Relaxed structures from a DFT study of the step AlCl3 → AlCl2* + Cl* on bare Rh(111)

They can include metastable forms, forms that only their symmetry keeps from distorting, and reference structures, such as a clean host or a free molecule. Many lattices were held, and may come from another functional. Learned potentials proposed many of the starting structures, and made any amorphous part.

A slab (1 Al, 3 Cl and 64 Rh atoms), relaxed in r2SCAN+rVV10 with the first 32 atoms held:
68
Lattice="10.7142 0 0 -5.3571 9.2788 0 0 0 20" pbc="T T F"
Rh 0 1.546 4.75
Rh 2.679 1.546 4.75
Rh 5.357 1.546 4.75
Rh 8.036 1.546 4.75
Rh -1.339 3.866 4.75
Rh 1.339 3.866 4.75
Rh 4.018 3.866 4.75
Rh 6.696 3.866 4.75
Rh -2.679 6.186 4.75
Rh 0 6.186 4.75
Rh 2.679 6.186 4.75
Rh 5.357 6.186 4.75
Rh -4.018 8.506 4.75
Rh -1.339 8.506 4.75
Rh 1.339 8.506 4.75
Rh 4.018 8.506 4.75
Rh 1.339 0.773 6.937
Rh 4.018 0.773 6.937
Rh 6.696 0.773 6.937
Rh 9.375 0.773 6.937
Rh 0 3.093 6.937
Rh 2.679 3.093 6.937
Rh 5.357 3.093 6.937
Rh 8.036 3.093 6.937
Rh -1.339 5.413 6.937
Rh 1.339 5.413 6.937
Rh 4.018 5.413 6.937
Rh 6.696 5.413 6.937
Rh -2.679 7.732 6.937
Rh 0 7.732 6.937
Rh 2.679 7.732 6.937
Rh 5.357 7.732 6.937
Rh 2.672 0.004 9.119
Rh 5.35 0.006 9.08
Rh 8.037 0 9.094
Rh 1.328 2.321 9.077
Rh 4.018 2.335 9.116
Rh 6.684 2.32 9.099
Rh 9.375 2.318 9.094
Rh -0.004 4.639 9.096
Rh 2.677 4.641 9.092
Rh 5.348 4.645 9.093
Rh 8.027 4.647 9.097
Rh -1.35 6.96 9.075
Rh 1.35 6.951 9.116
Rh 4.017 6.959 9.092
Rh 6.684 6.965 9.146
Rh -5.35 9.275 9.114
Rh -0.023 1.569 11.25
Rh 1.299 3.857 11.249
Rh 3.989 8.548 11.248
Rh 5.354 1.54 11.267
Rh 8.019 1.55 11.252
Rh 2.651 1.593 11.261
Rh 4.011 3.828 11.294
Rh 6.722 3.847 11.251
Rh -1.348 3.873 11.251
Rh -2.666 6.175 11.251
Rh -0.018 6.189 11.253
Rh 2.626 6.216 11.29
Rh 5.383 6.195 11.28
Rh -1.301 8.475 11.273
Rh 1.323 8.521 11.253
Rh -4.038 8.506 11.365
Cl 4.001 5.421 13.113
Al 3.154 0.286 13.264
Cl -4.089 8.495 13.819
Cl 4.164 0.893 14.999

A slab (1 Al, 3 Cl and 64 Rh atoms), relaxed in rev-vdW-DF2 with the first 32 atoms held:
68
Lattice="10.7142 0 0 -5.3571 9.2788 0 0 0 20" pbc="T T F"
Rh 0 1.546 4.75
Rh 2.679 1.546 4.75
Rh 5.357 1.546 4.75
Rh 8.036 1.546 4.75
Rh -1.339 3.866 4.75
Rh 1.339 3.866 4.75
Rh 4.018 3.866 4.75
Rh 6.696 3.866 4.75
Rh -2.679 6.186 4.75
Rh 0 6.186 4.75
Rh 2.679 6.186 4.75
Rh 5.357 6.186 4.75
Rh -4.018 8.506 4.75
Rh -1.339 8.506 4.75
Rh 1.339 8.506 4.75
Rh 4.018 8.506 4.75
Rh 1.339 0.773 6.937
Rh 4.018 0.773 6.937
Rh 6.696 0.773 6.937
Rh 9.375 0.773 6.937
Rh 0 3.093 6.937
Rh 2.679 3.093 6.937
Rh 5.357 3.093 6.937
Rh 8.036 3.093 6.937
Rh -1.339 5.413 6.937
Rh 1.339 5.413 6.937
Rh 4.018 5.413 6.937
Rh 6.696 5.413 6.937
Rh -2.679 7.732 6.937
Rh 0 7.732 6.937
Rh 2.679 7.732 6.937
Rh 5.357 7.732 6.937
Rh 2.671 0.003 9.131
Rh 5.35 0.006 9.094
Rh 8.035 0.001 9.104
Rh 1.329 2.322 9.091
Rh 4.016 2.335 9.126
Rh 6.684 2.321 9.11
Rh 9.373 2.319 9.105
Rh -0.004 4.641 9.106
Rh 2.676 4.642 9.105
Rh 5.349 4.646 9.106
Rh 8.027 4.647 9.108
Rh -1.351 6.961 9.09
Rh 1.347 6.954 9.126
Rh 4.016 6.961 9.103
Rh -5.352 9.277 9.125
Rh 6.684 6.967 9.153
Rh 5.354 1.541 11.287
Rh -0.02 1.568 11.268
Rh 2.655 1.589 11.279
Rh 8.02 1.55 11.271
Rh 4.012 3.831 11.309
Rh 6.72 3.849 11.271
Rh -1.347 3.872 11.269
Rh 1.302 3.859 11.268
Rh -2.665 6.176 11.27
Rh -0.017 6.188 11.271
Rh 2.629 6.215 11.306
Rh 5.383 6.195 11.295
Rh -1.304 8.477 11.291
Rh 1.326 8.522 11.272
Rh 3.991 8.544 11.265
Rh -4.035 8.507 11.378
Cl 4 5.422 13.138
Al 3.187 0.304 13.309
Cl -4.077 8.5 13.842
Cl 4.186 0.906 15.067

A slab (1 Al, 3 Cl and 64 Rh atoms), relaxed in PBEsol with the first 32 atoms held:
68
Lattice="10.7142 0 0 -5.3571 9.2788 0 0 0 20" pbc="T T F"
Rh 0 1.546 4.75
Rh 2.679 1.546 4.75
Rh 5.357 1.546 4.75
Rh 8.036 1.546 4.75
Rh -1.339 3.866 4.75
Rh 1.339 3.866 4.75
Rh 4.018 3.866 4.75
Rh 6.696 3.866 4.75
Rh -2.679 6.186 4.75
Rh 0 6.186 4.75
Rh 2.679 6.186 4.75
Rh 5.357 6.186 4.75
Rh -4.018 8.506 4.75
Rh -1.339 8.506 4.75
Rh 1.339 8.506 4.75
Rh 4.018 8.506 4.75
Rh 1.339 0.773 6.937
Rh 4.018 0.773 6.937
Rh 6.696 0.773 6.937
Rh 9.375 0.773 6.937
Rh 0 3.093 6.937
Rh 2.679 3.093 6.937
Rh 5.357 3.093 6.937
Rh 8.036 3.093 6.937
Rh -1.339 5.413 6.937
Rh 1.339 5.413 6.937
Rh 4.018 5.413 6.937
Rh 6.696 5.413 6.937
Rh -2.679 7.732 6.937
Rh 0 7.732 6.937
Rh 2.679 7.732 6.937
Rh 5.357 7.732 6.937
Rh 2.67 0.002 9.099
Rh 5.351 0.008 9.065
Rh 8.036 0.001 9.075
Rh 1.327 2.321 9.062
Rh 4.018 2.334 9.094
Rh 6.683 2.321 9.079
Rh 9.373 2.319 9.075
Rh -0.004 4.64 9.075
Rh 2.677 4.642 9.075
Rh 5.348 4.647 9.077
Rh 8.026 4.647 9.077
Rh -1.351 6.96 9.06
Rh 1.349 6.952 9.094
Rh 4.017 6.96 9.074
Rh 6.684 6.968 9.12
Rh -5.35 9.276 9.095
Rh 5.354 1.539 11.23
Rh 8.019 1.549 11.211
Rh -0.022 1.572 11.209
Rh 2.657 1.594 11.218
Rh 6.726 3.846 11.21
Rh -1.347 3.872 11.209
Rh 1.299 3.857 11.208
Rh -2.661 6.174 11.21
Rh -0.017 6.187 11.211
Rh 2.629 6.215 11.249
Rh 5.385 6.194 11.24
Rh -1.298 8.475 11.227
Rh 1.326 8.52 11.211
Rh 3.99 8.547 11.207
Rh 4.014 3.829 11.251
Rh -4.034 8.509 11.314
Cl 4.002 5.418 13.022
Al 3.155 0.282 13.225
Cl -4.119 8.489 13.727
Cl 4.086 0.83 15.028
